First-principles data

(100)-oriented CaMnSb2 surface in #129, film thickness 10.7 Å by r2SCAN meta-GGA (remark: not the ground state) -> density of states within about 0.2 eV of the Fermi level 0.646 states/eV per atom, spin polarisation near the Fermi level 7.99 %, largest spin moment on one atom 3.649 μB
(11-20)-oriented La2Au6Al surface in #164, film thickness 9.4 Å by DFT (PBEsol) -> work function 4.3 eV
CsLi2Br3 in #115, selenium replacing bromine (4-fold site), site fraction 1/24 by DFT (PBEsol) -> substitution energy 3.0 eV
CsKMgSnS4 in I222 by r2SCAN meta-GGA -> mean distance from K to its 10 nearest neighbours 3.478 Å
Co5Cu2 in #166 by DFT (PBEsol) -> volume 11 Å³/atom
Mg5Al9 in #166 by BLYP -> density of states within about 0.4 eV of the Fermi level 0.417 states/eV per atom
Ti2GaC in R-3m by DFT (PBEsol) -> energy of formation -0.8 eV/atom
HfZr2CN2 in I4/mmm, (001) surface, 13.8 Å film by r2SCAN meta-GGA -> surface energy 1.3 J/m2
V4Cr5 in I4/mmm, (110) surface, 6.1 Å film by r2SCAN meta-GGA -> calculated band gap 0.0 eV
Rh2Pt9Au in #123, neutral gold antisite on the platinum site (site 3 of 4), 24-atom supercell by r2SCAN-L -> density of states within about 0.4 eV of the Fermi level 1.468 states/eV per atom
V2AlN in P63/mmc, neutral Al vacancy, 32-atom cell by DFT (PBEsol) -> density of states within about 0.4 eV of the Fermi level 0.678 states/eV per atom
Y3Co in #62 by MACE-MPA-0 (machine-learned potential) -> volume 26 Å³/atom
(001)-oriented YAgSSe surface in #4, film thickness 13.0 Å by HSE06 hybrid DFT -> surface energy 0.5 J/m2
Cr4ZnC2P in #187, cadmium replacing zinc, site fraction 1/4 by PBEsol+DMFT -> largest lasting moment of a d shell in the paramagnet 0.572 μB, largest instantaneous moment of a d shell 2.067 μB
MgIr2O6 in #136 by MACE-MPA-0 (machine-learned potential) -> shear modulus (Hill average) 65.61 GPa, Young's modulus (Hill average) 176.1 GPa, elastic constant C11 210.6 GPa, elastic constant C12 174.2 GPa, elastic constant C13 142.3 GPa, elastic constant C33 365.1 GPa
Cu2PS4 in #121, antimony replacing phosphorus, site fraction 1/8 by HSE06 hybrid DFT (remark: doubtful: it relaxed to a cell whose proportions differ from the given one's by over 8%) -> substitution energy 1.2 eV
Li2SO4 in #63, neutral lithium vacancy (4-fold site), 42-atom supercell by r2SCAN+rVV10 (remark: doubtful: the moment doesn't fit the electron count, so bands are partly filled on this k-mesh) -> calculated widest gap near the Fermi level 7.037 eV, calculated gap between filled and empty levels 0.000 eV
Lu4Te2SeS in P2/m by HSEsol -> density of states within about 0.4 eV of the Fermi level 0.299 states/eV per atom
Ag2Cu7 in #71 by EAM (force field) -> lowest optical phonon at the zone centre (negative if imaginary) 55.35 cm⁻¹
TaVIrCo2 in #65 by DFT (PBEsol) -> density of states within about 0.4 eV of the Fermi level 0.924 states/eV per atom, energy of mixing from Ta2IrCo2 and V2IrCo2 in the P4/mbm structure 29.85 meV/atom
Hf2TaAlC3 in R3m, neutral C-on-Al antisite, 28-atom cell, from the pure elements by MS-PBEl (remark: doubtful: it includes the strain energy of another functional's geometry) -> defect formation energy 3.5 eV
Ge5Si7 in #25 by DFT (PBEsol) -> bulk modulus 83 GPa
(11-20)-oriented Ti4InSiC2 surface in #187, film thickness 7.7 Å by vdW-DF2 (remark: doubtful: it includes the strain energy of another functional's geometry) -> surface energy 1.9 J/m2
NiAgAl2 in #123 by r2SCAN meta-GGA -> density of states within about 0.4 eV of the Fermi level 0.261 states/eV per atom
(11-20)-oriented IrB3 surface in #187, film thickness 8.7 Å by r2SCAN meta-GGA -> mean distance to the nearest neighbour 1.799 Å, distance between the film's outermost nuclei 7.387 Å, shortest distance between two atoms 1.579 Å
(110)-oriented Ca8Ga2Si surface in #12, film thickness 9.9 Å by r2SCAN meta-GGA -> density of states within about 0.2 eV of the Fermi level 0.629 states/eV per atom
SbSI in #12, tellurium replacing iodine, site fraction 1/12 by r2SCAN+D3(BJ) -> substitution energy 1.7 eV
(100)-oriented NbCrTe5 surface in #11, film thickness 8.8 Å by MS-B86bl -> density of states within about 0.2 eV of the Fermi level 0.561 states/eV per atom, spin polarisation near the Fermi level 54.74 %, largest spin moment on one atom 2.730 μB
Ti2Ni12AlGa in #139 by WC -> density of states within about 0.4 eV of the Fermi level 0.806 states/eV per atom
Ba2MgCu3As4 in #115, neutral arsenic antisite on the copper site (4-fold site), pure-element reservoirs, 30-atom supercell by r2SCAN meta-GGA -> defect formation energy 1.5 eV
Cu4Zr2TeS5 in Cm by PET-OMAD-S (machine-learned potential) -> bulk modulus 60 GPa
NdRhSi3 in #107 by HISS -> density of states within about 0.4 eV of the Fermi level 0.239 states/eV per atom, spin polarisation near the Fermi level 0.26 %, largest spin moment on one atom 3.018 μB